Simulation summary

compound & space group & case & functional & remark & defect formation enthalpy ΔH$_{f}$ [eV] \\
\hline
orthorhombic CaFe$_{2}$Al$_{3}$ & Cmcm & neutral Al vacancy defect (Vac$_{Al}$) (8-fold site), 24-site supercell, all Δμ = 0 relative to the elemental phases & r²SCAN & doubtful: it includes the strain energy of another functional's geometry & 2.33 \\
monoclinic ordered In$_{0.5}$Ga$_{0.125}$Al$_{0.375}$N & Pm & neutral antisite Ga on the In sublattice (Ga$_{In}$) (site 4 of 4), 32-site supercell, all Δμ = 0 relative to the elemental phases & r2SCAN+rVV10+SOC & doubtful: it includes the strain energy of another functional's geometry & -1.27 \\
CaSc2In9 & P4/mmm & neutral H interstitial, 24-atom cell, from the pure elements & r2SCAN+D3(BJ)-ATM & - & 0.49 \\
monoclinic ordered Rb$_{0.4}$Na$_{0.6}$Br & C2/m & neutral Br vacancy defect (Vac$_{Br}$) (next to 4 Na), 30-site supercell, all Δμ = 0 relative to the elemental phases & r2SCAN+rVV10 & doubtful: it includes the strain energy of another functional's geometry & 4.55 \\
rhombohedral Gd$_{6}$BiO$_{12}$ & R$\bar{3}$ & neutral O vacancy defect (Vac$_{O}$) (next to 1 Bi), 38-site supercell, all Δμ = 0 relative to the elemental phases & GGA-PBEsol & - & 1.21 \\
beta-B$_{3}$Si & - & neutral Si vacancy defect (Vac$_{Si}$) (site 2 of 2), 32-site supercell, μ_B at the B-rich limit & LDA & doubtful: it includes the strain energy of another functional's geometry & 3.35 \\
orthorhombic Zr$_{2}$Ti$_{3}$NbN$_{6}$ & Pmm2 & neutral Ti vacancy defect (Vac$_{Ti}$) (site 1 of 3), 48-site supercell, all Δμ = 0 relative to the elemental phases & r²SCAN & - & 2.20 \\
tetragonal Sc$_{2}$RhGa$_{8}$ & P4/mmm & neutral Ga vacancy defect (Vac$_{Ga}$) (site 1 of 3), 33-site supercell, all Δμ = 0 relative to the elemental phases & MS-B86bl & doubtful: it includes the strain energy of another functional's geometry & 0.86 \\
MgLa2Ni3Sb4 & P-4m2 & neutral Ni-on-Sb antisite (site 3 of 3), 30-atom cell, from the pure elements & r²SCAN & - & 2.26 \\
tetragonal ordered AgGa$_{0.5}$Al$_{0.5}$O$_{2}$ & I$\bar{4}$ & neutral Ag vacancy defect (Vac$_{Ag}$) (site 2 of 2), 32-site supercell, all Δμ = 0 relative to the elemental phases & GGA-PBEsol & doubtful & 0.72 \\
rhombohedral ordered BaGa$_{0.5}$Al$_{0.5}$ & R3m & neutral Ga vacancy defect (Vac$_{Ga}$), 28-site supercell, all Δμ = 0 relative to the elemental phases & MACE-MPA-0 (machine-learned potential) & - & 1.87 \\
orthorhombic Mg$_{2}$PdO$_{4}$ & Imma & neutral Mg vacancy defect (Vac$_{Mg}$) (4-fold site), 56-site supercell, all Δμ = 0 relative to the elemental phases & r2SCAN+D3(BJ) & - & 8.81 \\
monoclinic InGaSe$_{3}$ & Cc & neutral antisite Ga on the In sublattice (Ga$_{In}$), 30-site supercell, all Δμ = 0 relative to the elemental phases & GGA-PBEsol & - & -0.15 \\
LaRh6Ge4 & P-6m2 & neutral Ge vacancy (9-fold site), 33-atom cell, from the pure elements & PET-MAD-S 1.6 (machine-learned potential) & - & 3.85 \\
monoclinic ordered MoS$_{0.75}$Se$_{0.5}$Te$_{0.75}$ & Pm & neutral Mo vacancy defect (Vac$_{Mo}$) (next to 4 S and 2 Te), 24-site supercell, all Δμ = 0 relative to the elemental phases & GGA-PBEsol & doubtful: it includes the strain energy of another functional's geometry & 4.75 \\
Hf$_{2}$Ta$_{2}$S$_{5}$Se$_{3}$ & P3m1 & S$_{Se}^{×}$ (site 2 of 3), 36-atom supercell, elemental reference states & HSE06+D3(BJ) & doubtful: it includes the strain energy of another functional's geometry & -0.56 \\
orthorhombic MgPd$_{2}$Au$_{5}$ & Pbam & neutral Pd vacancy defect (Vac$_{Pd}$), 32-site supercell, all Δμ = 0 relative to the elemental phases & GGA-PBEsol & - & 1.30 \\
rhombohedral CuAlF$_{6}$ & R$\bar{3}$ & neutral Al vacancy defect (Vac$_{Al}$), 32-site supercell, all Δμ = 0 relative to the elemental phases & MS-PBEl & doubtful: it includes the strain energy of another functional's geometry & 16.42 \\
Ca3BiO6 & R-3 & neutral Ca-on-Bi antisite (site 1 of 2), 40-atom cell, from the pure elements & vdW-DF3-opt2 & doubtful: it includes the strain energy of another functional's geometry & 1.63 \\
trigonal Ti$_{5}$NbAl$_{2}$C$_{4}$ & P3m1 & neutral Nb vacancy defect (Vac$_{Nb}$), 48-site supercell, all Δμ = 0 relative to the elemental phases & LDA & doubtful: it includes the strain energy of another functional's geometry & 5.27 \\
tetragonal LaIrPdGa$_{2}$ & P4/nmm & neutral Pd vacancy defect (Vac$_{Pd}$), 30-site supercell, all Δμ = 0 relative to the elemental phases & HSE & doubtful: it includes the strain energy of another functional's geometry & 1.54 \\
monoclinic Hf$_{3}$Rh$_{2}$CuGaAl$_{2}$ & Cm & neutral antisite Hf on the Rh sublattice (Hf$_{Rh}$), 27-site supercell, all Δμ = 0 relative to the elemental phases & r²SCAN & - & 4.09 \\
trigonal YScSe$_{2}$ & P$\bar{3}$m1 & neutral Se vacancy defect (Vac$_{Se}$), 36-site supercell, all Δμ = 0 relative to the elemental phases & r2SCAN+SOC & doubtful: it includes the strain energy of another functional's geometry & 4.85 \\
ZrSeTe & - & neutral Zr vacancy defect (Vac$_{Zr}$) in a sheet, 36-site supercell, all Δμ = 0 relative to the elemental phases & PET-OMAD-S (machine-learned potential) & - & 4.60 \\